Crystal & Space group & Case & measured & Theory & Result \\
\hline
hexagonal GeSb$_{4}$Te$_{7}$ & - & biaxially strained by +0.5% in the (0001) plane & unstrained GeSb4Te7 (trigonal, P-3m1): a = 4.25, c = 23.852 Å, density = 6.503 g/cm³ (calculated from lattice parameters) & rev-vdW-DF2 & a-axis lattice constant 4.326 angstrom; c-axis lattice parameter 23.52 angstrom; density 6.328 g/cm^3; mean NN distance 3.038 angstrom; smallest first-neighbour distance of germanium 3.010 angstrom; first-shell Ge bond distance (max.) 3.010 angstrom \\
InCl & I4/mmm, tetragonal & - & - & rev-vdW-DF2 & CBM effective mass 0.43 m_e \\